compound  case  theory  remark  result
W_3 on clean rutile TiO2(110)  most stable structure that is 3D or stands on the surface  r2SCAN+rVV10  depends on the slab's thickness  r_min(W-W) within the cluster 2.33 Å; distance to the nearest surface O atom 2.10 Å; net Bader charge of the cluster 1.72 e; Σm_Hirshfeld over the cluster atoms (spin only) 0.0 μ_B; adhesion energy of the cluster to the support, without cluster relaxation energy (positive = attractive) 7.76 eV
W_4/C54-TiSi2(001) (bare)  minimum-energy surface-parallel geometry  r2SCAN+rVV10  the thin slab distorts; the surface is metastable, as it has a lower form  r_min(W-W) within the cluster 2.45 Å; distance to the nearest surface Si atom 2.42 Å; net Bader charge of the cluster -0.66 e; Σm_Hirshfeld over the cluster atoms (spin only) 0.0 μ_B; adhesion energy of the cluster to the support, without cluster relaxation energy (positive = attractive) 14.17 eV